- gillespite I (BaFeSi4O10): r²SCAN+rVV10 E_f -2.92 eV atom⁻¹
- WAl4 (No. 8): HSE06 E_f -0.19 eV atom⁻¹
- LiMgVO4 (No. 63): PBE+D3 E_f -2.56 eV atom⁻¹
- LiSrBO3 (No. 14): MS2 E_f -2.69 eV atom⁻¹